Computed values

PBE+D3(BJ) gives BaGeAs2 in P3m1 (remark: doubtful) a DOS near E_F (about ±0.2 eV) of 0.562 states/eV per atom.
r2SCAN predicts that Rh (at 3 gigapascals) has a DOS near E_F (about ±0.2 eV) of 1.184 states/eV per atom and an average Fermi velocity of 6.631 10⁵ m/s.
PBE gives CdMgS2 in P3m1 a formation energy from the elements of -1.05 eV/atom.
PBE gives SnNb2Ba3O9 in Cmmm a DOS near E_F (about ±0.4 eV) of 0.240 states/eV per atom.
EAM (force field) gives Ti2TaMoAl12 in P4/mmm (remark: doubtful: it relaxed to a cell whose proportions differ from the given one's by over 8%) a cell volume per atom of 16.9 Å^3/atom.
PBEsol predicts that rock salt YSb in Fm-3m has a DOS near E_F (about ±0.2 eV) of 0.147 states/eV per atom.
PET-MAD-S 1.6 (machine-learned potential) predicts that WTaCN in Cm has a compression modulus of 285 GPa.
r2SCAN predicts that Zn3InAlO6 in R3m (+1% uniaxial strain along [0001]) (remark: without LO-TO splitting) has a highest Γ-point phonon frequency of 684 cm-1.
PBEsol predicts that beta-Si3N4 in P63/m (+0.8% biaxial strain in the (11-20) plane) has a strain along the (11-20) plane normal of -0.595 %.
LDA gives SnSr2GeF8 in P4mm (remark: doubtful: it includes the strain energy of another functional's geometry) a formation energy from the elements of -3.26 eV/atom.
rev-vdW-DF2 predicts that InBr in Cmcm (+2% uniaxial strain along [100]) has a maximum first-shell bond length around indium of 3.885 Å and a ⟨ε_⊥⟩ of -0.758 %.
HSE06@PBE gives an ultrathin sheet of Bi2S3 (using the Bi2Se3 cell parameters) a calculated VBM–CBM gap of 1.42 eV.